Task: estimate the ωB97M-V/SMD//B3LYP-D4 result for the oxidation by CH3C(O)OOH(aq) of the Si-C bond of the Si(OH)F2-CH3 cluster, a model of low-k organosilicate (3 additional explicit water molecules, 1 M etchant, stepwise oxidation) (remark: this method missed its lab check; probably too high, as this functional overestimates saddles with a long O-O bond).
Answer: electronic energy of the second transition state relative to the separated reactants (C-O forms, Si-C breaks and O-O breaks) 77.6 kJ/mol

Q: What does r2SCAN+rVV10 on r2SCAN geometries give for interstitial Mo in amorphous Ta3N5 (charge state 0, averaged over the lowest-energy site in each cell) (remark: not checked against measurements; a learned potential made the glass; charge or spin leaves the guest in some cells)?
A: The solution energy (against bulk Mo) is -0.54 eV and the solution energy (against a free Mo atom) is -6.53 eV.

Task: estimate the rev-vdW-DF2 result for a Janus WSSe homobilayer with atomic sequence Se-W-S-S-W-Se and stacking sequence AbA BcB from bottom to top (anion sites in capitals, lowest plane first, at a biaxial strain of +4%) (remark: not checked against measurements; sensitive to the choice of valence shells).
Answer: interlayer spacing between the facing atomic planes 2.957 Å

Task: estimate the RPBE//rev-vdW-DF2 result for H2 on the Al/Rh-terminated (110) surface of RhAl at an initial F coverage of 9.9 atoms nm⁻² (1.01 nm² surface supercell) (remark: the layer has a lower arrangement that the search missed; the search may have missed a lower arrangement of the layer; may include a further rebuilding of the surface; a rough estimate, and no saddle).
Answer: energy to press the molecule through the layer, relative to the gas 0.31 eV

Q: What does LAK on r2SCAN geometries give for an O atom (bonded to 1 In and 3 Ga at 1.93 to 2.25 Å) in amorphous In-Ga-O with In:Ga = 1:1 (quenched structure 6, no defects) (remark: such values missed their lab check; a learned potential made the glass)?
A: The quadrupole coupling C_Q of ¹⁷O is -2.83 MHz.

Task: estimate the HSE06 result for interstitial-type C defect near the boundary of non-crystalline SiO2 on non-crystalline InGaZnO4 (1.4 Å into the amorphous InGaZnO4 from interface 2, bonded to 1 Ga + 2 O at charge +2, bonded to 2 O + 1 Zn at charge 0, Fermi level at the VBM of amorphous InGaZnO4, against graphite) (remark: one site in one model; not converged with the cell's size; not checked against measurements).
Answer: formation energy (charge +2) -2.60 eV

Task: estimate the HSE06 result for an adatom of F on free-standing monolayer WS2 (2H) under 2% biaxial compression (remark: such sites, shapes and spins missed their lab check).
Answer: height of the F atom above the sheet's outer atomic plane (charge 0) 1.75 Å, Bader charge of the F atom (charge 0) -0.53 e, net spin moment (charge -1) 0.0 μB, distance from the F atom to its nearest neighbour, S (charge -1) 2.48 Å, height of the F atom above the sheet's outer atomic plane (charge -1) 1.74 Å and Bader charge of the F atom (charge -1) -0.77 e

Task: estimate the r2SCAN+rVV10 result for the reaction Mg-O + NH3 → Mg-NH2 + H-O of one molecule with one Mg-O bond in amorphous CaMgSi2O6 (at one 1.96 Å bond picked as typical, with the attacked Mg bonded to 4 O, and the leaving O to 1 Si, 1 Mg and 1 Ca at angles of 104° and 127° to the bond) (remark: not checked against measurements; a learned potential made the glass; other bonds change too; the search is unsure in glasses with a metal).
Answer: energy of the molecule beside the bond before it reacts (relative to the free gas and the empty glass) -0.01 eV

Task: estimate the HSE06 on r2SCAN geometries result for an In atom (bonded to 5 O; 3.96 Å from the defect) at an O vacancy holding one H (charge +1; as H on metal; the missing O was bonded to 3 In and 1 Ga; nearest metals Ga at 1.9 Å, In at 2.1 Å, In at 2.3 Å, In at 2.7 Å and In at 3.6 Å) in amorphous In-Ga oxide (In:Ga = 1:2) (remark: such values missed their lab check, which had only other elements; a learned potential made the glass).
Answer: quadrupole coupling C_Q of ¹¹⁵In 215 MHz

Q: What does binary-encounter-Bethe (BEB) theory on Hartree-Fock orbitals with an ωB97M-V threshold give for gaseous P(O)H2 (name: dihydridooxophosphorus) (remark: this method missed its lab check)?
A: The peak total electron-impact ionization cross section is 5.15 Å².

Task: estimate the ωB97M-V//r2SCAN+rVV10 result for atomic N on the fluorinated (110) surface of rutile GeO2, with on-top F at 5.6 per nm² and bridging F at 5.6 per nm² (coverage of 0.93 × 10¹⁴ cm⁻²) (remark: not checked against measurements; depends on the slab's thickness; at best metastable, as a reacted form is lower in r2SCAN+rVV10).
Answer: adsorption energy (negative if bound) -0.08 eV and adsorption energy (against half a free N2 molecule) 4.93 eV

Q: What does r2SCAN give for calcium incorporated on the gallium sublattice adjacent to cadmium incorporated on the gallium sublattice in gallium nitride (GaN) (M_tot = 1 μ_B at q = -1, M_tot = 0 μ_B at q = -2, metastable state at q = -2) (remark: the pair isn't bound at some charges; this method missed its lab check)?
A: The transition level above valence band (-1/-2) is 0.93 eV and the transition level below conduction band (-1/-2) is 1.43 eV.

Q: What does DD-PBE0 on HSE06 geometries give for fluorine incorporated on the oxygen sublattice adjacent to fluorine incorporated on the oxygen sublattice in HZO (HfZrO4) in Pc (polar orthorhombic phase, Hf and Zr in alternate (001) planes, charge +1, spin 1/2, on the O site with 1 Hf and 2 Zr at a mean 2.11 Å and the O site with 2 Hf and 1 Zr at a mean 2.11 Å, about C1 symmetry, nucleus: Zr with 7 O at 2.03 to 2.30 Å, 3.47 Å from the atom with the most spin) (remark: this charge is never the stable one)?
A: The net spin on the atom (in its Voronoi cell) is 0.008 electrons.

Q: What does HSE06 give for antisite boron on the nitrogen sublattice adjacent to the nitrogen vacancy in h-boron nitride (at the measured lattice, charge 0, spin 1/2, about Cs symmetry, nucleus: B with 1 N at 1.49 Å and 1 B at 1.63 Å, 1.63 Å from the atom with the most spin) (remark: in a test radical the isotropic part was over 25% off the all-electron value)?
A: The principal ¹¹B hyperfine value (smallest in size) is 0.44 MHz, the principal ¹¹B hyperfine value (middle in size) is -2.15 MHz, the principal ¹¹B hyperfine value (largest in size) is 36.2 MHz and the core-polarization part of the isotropic ¹¹B hyperfine coupling is -15.6 MHz.

Q: What does HSE06 give for Fe on Ga's site next to Hf on Ga's site in beta-Ga2O3 in C2/m (charge +1, spin 5/2, on the Ga site with 6 O at a mean 2.00 Å and the Ga site with 6 O at a mean 2.00 Å, about C1 symmetry, nucleus: Fe with 6 O at 1.92 to 2.18 Å, part of the defect and with the most spin) (remark: transition-metal guests' couplings missed their lab check; the orbital term is left out, and may be large)?
A: The isotropic ⁵⁷Fe hyperfine coupling a is -20.9 MHz and the axial ⁵⁷Fe hyperfine coupling b (A∥ = a + 2b) is 0.08 MHz.

Task: estimate the optB88-vdW//rev-vdW-DF2 result for the reaction Mo(N(CH3)2)4(g) + 5/2 N2H4(g) → MoN(s) + 8 HCN(g) + 13 H2(g) (remark: this method missed its lab check, putting depositions too far uphill).
Answer: electronic reaction energy 10.86 eV, reaction free energy with each gas at 1 bar (200 °C) -3.71 eV, reaction free energy with each gas at 1 bar (300 °C) -6.06 eV and reaction free energy with each gas at 1 bar (400 °C) -8.44 eV

Q: What does r2SCAN give for off-center substitutional N at the Rh site in orthorhombic Rh2Si in Pnma (4c rhodium site, first neighbor a silicon atom 2.39 Å away) (remark: not checked against measurements)?
A: The formation energy relative to that of N's most stable site (extreme Si-rich limit, where a native defect costs no energy) is 0.54 eV and the formation energy relative to that of N's most stable site (chemical potentials midway between their two extremes) is 0.54 eV.

Task: estimate the r2SCAN result for antisite gallium on the zinc sublattice adjacent to antisite zinc on the gallium sublattice in monoclinic IGZO (InGaZnO4) in P2/m (cation-ordered structure, total magnetic moment 1 μB for q = +1 and 0 μB for q = 0, metastable configuration at q = 0) (remark: one charge would lose its carrier to a band; this method missed its lab check).
Answer: transition level above valence band (+1/0) -0.07 eV and transition level below conduction band (+1/0) 1.87 eV

Q: What does r2SCAN ΔSCF on r2SCAN+rVV10 geometries give for a surface Hf atom (bonded to 6 O, and to I of the adsorbate; 1.6 Å below the adsorbate-free surface's top heavy atom; one of 3 alike) beside intact adsorbed TiI4 on monoclinic HfO2(-111) hydroxylated to 2.3 bridged and 2.3 terminal OH groups/nm² (coverage 0.76 × 10¹⁴ cm⁻²) (remark: its lab check passed, but had no case like this; its calibration, in a metal, may not carry over; a bond of the surface opens; less sure for a transition metal in a compound)?
A: The core-level Hf 4f7/2 binding energy (from the vacuum level of the adsorbate-free surface, calibrated to one measured line) is 21.48 eV.

Task: estimate the HSE06 on r2SCAN geometries result for AlN (P63mc) with Sc on 2.78% of the Al sites (1.3×10²¹ cm⁻³) (periodic array of neutral dopants, at the undoped r2SCAN lattice, no spin-orbit coupling) (remark: this method missed its lab check).
Answer: calculated change in the band gap on doping (between the host-like band edges) 0.054 eV

Task: estimate the RPBE on r2SCAN geometries result for vacancy-mediated manganese diffusion in hexagonal vanadium aluminum carbide (V2AlC) in P6_3/mmc (on the Al sublattice, in a pair with one Al vacancy) (remark: not checked against measurements).
Answer: solute-vacancy binding energy (positive if they attract) -0.06 eV

Task: estimate the rev-vdW-DF2 result for an ordered monolayer of the alcohol C12H26O (R-OH → RO* + ½ H2, R = dodecyl) on bare (100) surface of TiN (4.48 molecules/nm², 2 per cell) (remark: this kind of calculation missed its lab check).
Answer: monolayer thickness (from the uncoated surface's top atom to the molecules', not counting H) 13.8 Å

Q: What does r2SCAN+rVV10//rev-vdW-DF2 give for the reaction CH3CH2OH* → CH3CHOH* + H* on Mo(110) precovered with 10.7 CO per nm² (1.12 nm² cell) (remark: the same calculation in rev-vdW-DF2 missed its lab check on clean surfaces' barriers)?
A: The activation barrier from the adsorbed reactant is 1.05 eV and the energy of the transition state relative to the gas-phase reactant is 0.33 eV.

Q: What does PBEsol on r2SCAN+rVV10 geometries give for a wurtzite AlN(0001) capacitor with short-circuited Pt(111) electrodes (8 cation planes thick, fcc Pt strained to fit the film, abrupt single-domain model, with 1/3 N removed for each outermost cation at its top interface, polarized away from the top interface) (remark: not checked against measurements; an electrode reconstructed; an electrode reconstructed in the reference capacitor)?
A: The shift of the top interface's electron barrier from the stoichiometric interface's is -0.55 eV.

Task: estimate the rev-vdW-DF2 result for the dissociation of adsorbed CH3CH2CH2N(CH3)CH3 into adsorbed CH3CHCH2N(CH3)CH3 and H on Ni/Si-terminated NiSi(010) (b < a < c setting).
Answer: C-H distance in the transition state (breaking bond) 1.59 Å, magnitude of the transition state's imaginary frequency (rigid slab) 713 cm-1, net Bader charge on the adsorbate in the transition state -0.26 e and zero-point correction to the forward barrier -0.15 eV

Q: What does PBEsol give for zinc solute at the Σ3[1-10](112) symmetrical tilt grain boundary in body-centered cubic tungsten (solute coverage of one atom per 0.74 nm²) (remark: only its sign in r2SCAN was checked against measurements)?
A: The Rice-Wang change in the work of separation per solute atom (negative if embrittling) (solute at its most stable site on either fracture surface) is -1.47 eV.

Task: estimate the BEEF-vdW on rev-vdW-DF2 geometries result for an ordered monolayer of the phosphonic acid C10H6F17O3P (R-PO(OH)2 → RPO3* + H2, R = 1H,1H,2H,2H-perfluorodecyl) on bare Al(111) (3.63 molecules per nm², 1 per cell) (remark: this kind of calculation missed its lab check; such changes were mostly too negative; a thicker slab binds a little more weakly).
Answer: change in work function on coating 1.08 eV

Task: estimate the PBEsol ΔSCF on r2SCAN+rVV10 geometries result for a C atom (in C4H10InO3; bonded to 3 H and C; one of 2 alike) of the adsorbed product of the step O-InEt2* + O3 → O-InEt(OOOEt)* (earlier: InEt3 binds at O-H and loses Et as C2H6) on α-cristobalite SiO2(101) with 4.9 Q³ silanols/nm² (coverage 0.61 × 10¹⁴ cm⁻²) (remark: its lab check passed, but had no case like this; the product may have lower forms).
Answer: core-level C 1s binding energy (from the vacuum level of the adsorbate-free surface, calibrated to one measured line) 290.30 eV

Task: estimate the rev-vdW-DF2 result for OH adsorbed on Rh(111) precovered with 1.3 acac per nm² (1.57 nm² cell, acac: acetylacetonate).
Answer: net Bader charge on the adsorbate -0.41 e, work function change on adsorption 0.01 eV and highest harmonic wavenumber of the adsorbate 3400 cm-1

Q: What does PBEsol at r2SCAN's lattice give for lithium incorporated on the zirconium sublattice in monoclinic zirconia (C1 geometry, q = -3)?
A: The bond length Li-O (the shortest at the defect) is 1.945 Å.

Q: What does r2SCAN+rVV10 give for polar orthorhombic (Pca21) HfO2 with Y on 12.5% of the cation sites and compensating vacancies on 3.12% of the O sites ((111) thin film under -2% biaxial strain, one quasirandom Hf28Y4O62 supercell)?
A: The mean Born effective charge of Y is 3.94 e, the mean Born effective charge of Hf is 5.13 e and the mean Born effective charge of O is -2.57 e.

Q: What does r2SCAN give for the V_B–F complex in hexagonal zirconium diboride (ZrB2) in P6/mmm (F neighbouring 3 Zr and 4 B, vacancy creation included, F from HF precursor giving off H2, B removed to its elemental phase) (remark: not checked against measurements)?
A: The solution energy (without zero-point energy) is 5.33 eV and the solution energy (with zero-point energy) is 5.30 eV.